crystal, system, method, electronic density of states near the Fermi level (within about 0.4 eV) [states/eV per atom]
auricupride (Cu₃Au), "substitutional Ni on the Cu site, 1 in every 24 substituted", BEEF-vdW, 0.324